Calculated properties

When BaGaBO4 in Pnma, #62 is calculated with MACE-MPA-0 (machine-learned potential), the bulk modulus is 98 GPa. When Ba2IrNiO6 in Fm-3m, #225 is calculated with DFT-PBEsol, the bulk modulus is 149 GPa. We ran DFT (r2SCAN) on Bi2InGaC2O2 in P3m1, #156 (on the lattice of Y2InGaC2O2) and found that its bulk modulus is 185 GPa. When TaCo4Ge5 in P4/mmm, #123 is calculated with DFT-PBEsol (remark: doubtful: the cell is unstable against strain in DFT), the bulk modulus is 180 GPa.